Task: estimate the HSE result for BaMg5P4 (space group P-3m1) (+2.25% uniaxial strain along [1-100], other dimensions held).
Answer: theoretical smallest direct gap 2.207 eV

Q: What does GGA-PBEsol give for CaCdSi (space group P4/nmm)?
A: The density of states within about 0.2 eV of the Fermi energy is 0.223 states/eV per atom, the VRH shear modulus G is 35.82 GPa, the Young's modulus (Voigt–Reuss–Hill average) is 89.01 GPa, the C11 is 112.7 GPa, the C12 is 22.95 GPa and the C13 is 34.88 GPa.

Task: estimate the GGA-PBEsol result for tetragonal Al2 La1 Si2 (space group #139) (cell parameters taken from LaGa2Al2).
Answer: resistivity ρ at 300 K 30.5 μΩ cm

Task: estimate the HISS result for CoPt4Ni (space group P4/mmm) (+2.25% uniaxial strain along [100]).
Answer: theoretical electronic band gap 0.00 eV

Task: estimate the LDA result for orthorhombic Al2 Ga1 In1 N4 (space group #38) (remark: doubtful: it includes the strain energy of another functional's geometry).
Answer: ΔHf -1.23 eV per atom

Task: estimate the r²SCAN result for tetragonal Br2 Cl4 Cs2 Se1 (space group #139) ((001) in-plane biaxial strain of -3%).
Answer: ε⊥ (normal to the (001) plane) 2.932 %

Task: estimate the r²SCAN result for orthorhombic As2 In5 P1 Sb2 (space group #44) (+1.2% [100]/[001] shear strain).
Answer: average distance from each atom to its closest neighbor 2.649 Å, distance from indium to the closest atom in its first coordination shell 2.573 Å and d_max from In to its first coordination shell 2.828 Å

Task: estimate the GGA-PBEsol result for Ga2Al2Bi3Sb (space group C2).
Answer: bulk modulus B 45 GPa

Q: What does r²SCAN give for tetragonal Cd1 Sb2 Sn1 (space group #122)?
A: The ΔHf is -0.09 eV per atom.

Q: What does GGA-PBEsol give for chalcopyrite AgTlSe2 (under biaxial strain of -2.25% in the (100) plane, other dimensions fixed) (remark: without LO-TO splitting)?
A: The maximum zone-center phonon frequency (no LO-TO splitting) is 193 cm^-1.

Q: What does r²SCAN give for GeSi7C8 (space group R3m)?
A: The atomic volume is 10.5 Å^3/atom.

Q: What does GGA-PBEsol give for monoclinic As2 Pt1 Sr1 (space group #10)?
A: The frequency of the lowest Γ-point optical mode (negative values denote imaginary frequencies) is 86.45 cm^-1.

Task: estimate the SevenNet-0 (machine-learned potential) result for orthorhombic Hf1 O8 V3 (space group #71).
Answer: atomic volume 11.0 Å^3/atom

Q: What does r2SCAN+D3(BJ)-ATM+SOC give for triclinic Ag2 Ga1 S1 Sc1 Se3 (space group #1)?
A: The ΔHf is -0.86 eV per atom.

Q: What does PBEsol+DMFT give for tetragonal Co1 Ga1 Ni2 (space group #123) (cell parameters taken from PtNi2Ga)?
A: The theoretical electronic band gap is 0.00 eV.

Task: estimate the N12 result for rhombohedral N2 Sc3 (space group #166).
Answer: ΔHf -1.41 eV per atom

Task: estimate the mBEEF result for orthorhombic Al2 Ba1 Sr1 (space group #38).
Answer: density of states within about 0.2 eV of the Fermi energy 0.960 states/eV per atom and ⟨vF⟩ 2.561 10⁵ m/s

Q: What does HSE give for trigonal Cu2 Mg1 Si2 Y1 (space group #164) (cell parameters taken from MgYPt2Si2)?
A: The theoretical electronic band gap is 0.00 eV.

Task: estimate the MACE-MPA-0 (machine-learned potential) result for orthorhombic Cu1 Ru1 Zr4 (space group #65).
Answer: VRH shear modulus G 48.40 GPa, Young's modulus (Voigt–Reuss–Hill average) 130.4 GPa, Poisson's ratio νH in the Hill approximation 0.347, isotropic aggregate VP 5.219 km s⁻¹, vt (polycrystal) 2.527 km s⁻¹ and ΘD (elastic) 315.0 K

Task: estimate the HSE result for Ca2SeH2 (space group I4/mmm) (on the lattice of Sr2SeH2).
Answer: theoretical smallest direct gap 2.906 eV

Task: estimate the GGA-PBEsol result for cubic Al1 Cu1 Ni1 Zr1 (space group #216).
Answer: density of states within about 0.2 eV of the Fermi energy 0.445 states/eV per atom and ⟨vF⟩ 3.763 10⁵ m/s

Task: estimate the r2SCAN+SOC result for tetragonal Mo1 Nb5 Sn2 (space group #115).
Answer: theoretical electronic band gap 0.00 eV

Q: What does r²SCAN give for trigonal C3 Ge1 Mo1 Ti1 (space group #156) ((0001) in-plane biaxial strain of -1.6%)?
A: The atomic volume is 12.4 Å^3/atom.

Task: estimate the HSE result for BaLa (space group P-6m2) (on the lattice of BaSr).
Answer: theoretical electronic band gap 0.00 eV